## Au3 Bi1 Mg2 (P4/mmm), (110) facet, 4.7 Å film
HSE06 results
calculated band gap Eg: 0.0 eV

## F1 La1 O4 Te1 (C2/m), (110) facet, 11.8 Å film
LDA results
calculated band gap Eg: 3.1 eV

## P2 Zn1 (Pna21), (100) facet, 9.2 Å film
HISS results
calculated band gap Eg: 2.4 eV
experimental value: bulk P2 Zn1 (β): band gap = 1.6 eV (single crystal, direct, forbidden transition, E perpendicular to c, optical absorption)

## O3 Rb1 (P21/c)
OFR2 results
calculated band gap Eg: 0.0 eV

## CaSn2P2 (R-3m)
HSE06 results
calculated band gap Eg: 0.0 eV

## MgGaAs (C2), (001) surface, 22.5 Å film
r2SCAN+D3(BJ)-ATM results
remark: doubtful: the cells may differ in a second way, such as a distortion that only some of them made, so their differences needn't come from the stated change
calculated band gap Eg: 0.5 eV

## Co2 Fe3 Ni1 (P3m1), (11-20) facet, 7.3 Å film
r2SCAN results
remark: not the ground state
calculated band gap Eg: 0.0 eV

## Te1 Zn1 (P63mc)
HSE06@PBE results
calculated band gap Eg: 2.1 eV
experimental value: Te1 Zn1 (phase not stated): band gap = 2.26 eV (300 K, direct; zincblende and wurtzite not distinguished)